DFT results

With r²SCAN, we obtain for CrFe2Pd2 [Fmmm] (remark: doubtful: the cell and its end members may not have kept one structure) a ΔH_mix relative to Cr3Pd2 (I4/mmm) and Fe3Pd2 (I4/mmm) of 44.42 meV per atom.

Calculations on K4HClBr2 [P2/m] ((001) plane strained biaxially by +2.25%, remaining dimensions unchanged) with M06-SX yield a calculated min. direct gap of 5.073 eV.

With GGA-PBEsol, we obtain for CaF2-type PtAl2 (-2.4% uniaxial strain parallel to [111]) a near-Fermi-level density of states (DOS, window half-width ≈ 0.2 eV) of 0.392 states/eV per atom, a mean carrier speed at the Fermi energy of 9.852 10⁵ m/s, a strain energy of 3.834 meV per atom and a σ (uniaxial, tension positive) of -2.949 GPa.

With HSE, we obtain for Cu2GaBTe4 [I-4] (+1% strain along [100], no Poisson relaxation) a calculated bandgap of 1.56 eV.

With PET-OMat-S (machine-learned potential), we obtain for CaAlIn [I4/mmm] a C44 of 21.30 GPa, a VRH Poisson's ratio of 0.260, an isotropic aggregate VP of 4.235 km/s, a transverse elastic wave velocity in the polycrystal of 2.412 km/s and a Debye temperature from elastic constants of 270.1 K.

Calculations on AlB2 [P6/mmm] (+1% strain along [0001], no Poisson relaxation) with HISS yield a lowest q = 0 optical phonon frequency ν_opt (minus sign if imaginary) of 304.3 cm-1.

With GFN1-xTB (tight binding), we obtain for SnGe2Si5 [I-42m] a volume of 23.6 Å3/atom.

With r²SCAN, we obtain for Lu2AuCuGe2 [P3m1] (constrained to the Y2AuCuGe2 lattice) (remark: doubtful) an ab-plane electron-phonon resistivity at 300 K of 74.04 μΩ-cm, a phonon contribution to the c-axis resistivity at 300 K of 180.9 μΩ-cm, a λep of 0.304 and a mean free path le of conduction electrons at 300 K of 17.46 nm.

Calculations on Ti2Pt2Ni2InAl [P-4m2] (at 6 GPa) with vdW-DF3-opt2 yield a volume of 14.2 Å3/atom.

Calculations on RhNiCu2 [Fm-3m] (constrained to the RhNiZn2 lattice) with HSE yield a magnetic moment of 0.39 μB/atom.

With r²SCAN, we obtain for BaTaP2 [R-3m] (remark: without LO-TO splitting) an ω_max(Γ) of 358 cm-1.

With HSE, we obtain for Mg2Pd3Sb [P-3m1] ((0001) plane strained biaxially by +2.4%, remaining dimensions unchanged) a lowest q = 0 optical phonon frequency ν_opt (minus sign if imaginary) of 59.92 cm-1.